| formula | space group | system | method | result |
|---|---|---|---|---|
| Be4Te3Se | Amm2 | +2% biaxial strain in the (010) plane | AM05 | energy relative to the unstrained structure 5.283 meV atom⁻¹; mean in-plane stress (negative in compression) 1.922 GPa |
| orthorhombic MgRuO4 | Pnc2, No. 30 | under biaxial strain of -0.8% in the (001) plane | SevenNet-0 (machine-learned potential) | energy relative to the unstrained structure 0.768 meV atom⁻¹; mean in-plane stress (negative in compression) -1.394 GPa |
| tetragonal YSc2InN4 | P4mm, No. 99 | (001) plane strained biaxially by +2.25%, remaining dimensions unchanged | r2SCAN | energy relative to the unstrained structure 15.82 meV atom⁻¹; mean in-plane stress (negative in compression) 8.753 GPa |
| rhombohedral CdPbF6 | R-3, No. 148 | under biaxial strain of +3% in the (0001) plane | LDA | energy relative to the unstrained structure 2.551 meV atom⁻¹; mean in-plane stress (negative in compression) 0.874 GPa |
| tetragonal ordered Mg0.5Zn0.5O | P4/mmm, No. 123 | uniaxial [110] strain of +3% | LDA | energy relative to the unstrained structure 5.003 meV atom⁻¹; applied uniaxial stress (σ > 0 for tension) 5.573 GPa |
| rhombohedral Y2In2S | R-3m, No. 166 | under biaxial strain of +1% in the (0001) plane | PET-MAD-S 1.6 (machine-learned potential) | energy relative to the unstrained structure 1.476 meV atom⁻¹; mean in-plane stress (negative in compression) 0.856 GPa |
| HgIn4Sb4S | R3m | +2% uniaxial strain along [1-100] | PBEsol | energy relative to the unstrained structure 1.881 meV atom⁻¹; applied uniaxial stress (σ > 0 for tension) 0.953 GPa |
| tetragonal AlB3N4 | P-4m2, No. 115 | uniaxial [110] strain of +3% | PET-OMat-S (machine-learned potential) | energy relative to the unstrained structure 9.178 meV atom⁻¹; applied uniaxial stress (σ > 0 for tension) 14.41 GPa |
| hexagonal ordered Ge0.5Si0.5C | P-6m2, No. 187 | uniaxial [1-100] strain of +1.5% | r2SCAN+D3(BJ) | energy relative to the unstrained structure 4.614 meV atom⁻¹; applied uniaxial stress (σ > 0 for tension) 6.665 GPa |
| tetragonal ordered PbSe0.5Te0.5 | P4/nmm, No. 129 | (001) plane strained biaxially by +2.4%, remaining dimensions unchanged | GFN1-xTB (tight binding) | energy relative to the unstrained structure 27.55 meV atom⁻¹; mean in-plane stress (negative in compression) 6.132 GPa |
| tetragonal ordered In0.75Ga0.25N | I-42m, No. 121 | under biaxial strain of +2% in the (001) plane | GFN1-xTB (tight binding) | energy relative to the unstrained structure 4.270 meV atom⁻¹; mean in-plane stress (negative in compression) 2.118 GPa |
| tetragonal ordered In0.25Ga0.5Al0.25P | P-42m, No. 111 | (001) plane strained biaxially by +1%, remaining dimensions unchanged | r2SCAN | energy relative to the unstrained structure 2.383 meV atom⁻¹; mean in-plane stress (negative in compression) 1.813 GPa |